Simulation summary

We ran ωB97X-D3(BJ) on the reactant complex of the gas-phase protolysis MoHCp2F + HF → MoCp2F2 + H2 (multiplicity: singlet) and found that its H-H distance (bond that the reaction forms) is 3.75 Å and its H-H Mayer bond order (bond that the reaction forms) is 0.00.
When the transition state of the gas-phase protolysis SiH2I2 + H2O2 → SiHI2OOH + H2 (singlet path) is calculated with ωB97X-D3(BJ), the H-H distance (forming bond) is 1.11 Å and the H-H Mayer bond order (forming bond) is 0.35.
We ran ωB97X-D3(BJ) on the transition state of the gas-phase protolysis SiHCl3 + CH3C(O)OH → SiCl3OC(CH3)(O) + H2 (singlet path) and found that its H-H distance (forming bond) is 1.02 Å and its H-H Mayer bond order (forming bond) is 0.40.
When the GeH4 + CH3SH → GeH3SCH3 + H2 protolysis transition state in the gas phase (reaction path with spin multiplicity 1) is calculated with ωB97X-D3(BJ), the H-H distance (forming bond) is 1.04 Å and the H-H Mayer bond order (forming bond) is 0.39.